DFT results

tetragonal Zn7Mg8GeSi16As32 (I-4, no. 82) by HSEsol -> energy of formation -0.29 eV/atom
cubic Pd3MgP16F48 (F-43m, no. 216) by r2SCAN+rVV10 -> energy of formation -2.38 eV/atom
orthorhombic Mn6NdGe6 (Amm2, no. 38) by DFT-r2SCAN -> energy of formation -0.26 eV/atom
tetragonal Ga3Ru4Mo (I4/mmm, no. 139) by DFT-r2SCAN -> energy of formation -0.34 eV/atom
orthorhombic InRb2Ge4As7 (Pmn2_1, no. 31) by r2SCAN+rVV10 -> energy of formation -0.17 eV/atom
tetragonal WTa4 (I4/m, no. 87) by DFT-r2SCAN -> energy of formation -0.05 eV/atom
cubic Co16WTi7Ge8 (Fm-3m, no. 225) by DFT-r2SCAN -> energy of formation -0.43 eV/atom
orthorhombic AlB31N32 (Imm2, no. 44) by HSE06+D3 -> energy of formation -1.30 eV/atom
Ag16ScGa7Al8S32 (I-4) by r2SCANh -> energy of formation -0.85 eV/atom
monoclinic MoNb2Ti3B4 (P2/m, no. 10) by DFT-r2SCAN -> energy of formation -0.71 eV/atom
Pd2As (Cmc21) by DFT-r2SCAN -> energy of formation -0.37 eV/atom
cubic SnTl6Br8 (Fm-3m, no. 225) by r2SCAN+rVV10 -> energy of formation -0.88 eV/atom
monoclinic InAg2CsS3 (P2_1/c, no. 14) by r2SCAN+rVV10 -> energy of formation -0.72 eV/atom
rhombohedral GaCdAsS (R3m, no. 160) by DFT-HSE06 -> energy of formation -0.60 eV/atom
cubic Pt3Zr by DFT-r2SCAN -> energy of formation -1.10 eV/atom; vs experimental value: Pt3Zr (P63/mmc): formation enthalpy = -1.43 eV/atom (298 K)
clinopyroxene ZnSiO3 (C2/c) by DFT-r2SCAN -> energy of formation -2.46 eV/atom; vs experimental value: formation enthalpy = -1262 kJ/mol, or -2.616 eV/atom (monoclinic, 298 K)
spinel CdLu2Se4 by r2SCAN+rVV10 -> energy of formation -1.71 eV/atom
monoclinic WCaSr2O6 by DFT-HSE06 -> energy of formation -2.84 eV/atom
orthorhombic Ir3NiLa4 (Pmm2, no. 25) by DFT-r2SCAN -> energy of formation -0.66 eV/atom
La2NiSn4 (Amm2) by DFT-r2SCAN -> energy of formation -0.71 eV/atom
monoclinic GaCd2CuS4 (Cm, no. 8) by DFT-HSE06 -> energy of formation -0.69 eV/atom
WGa15Si8Te8 (C2) by r2SCAN+rVV10 -> energy of formation -0.06 eV/atom
MgPd2Sb (Fm-3m) by DFT-r2SCAN -> energy of formation -0.59 eV/atom
AlErO3 perovskite by DFT-HSE06 -> energy of formation -3.50 eV/atom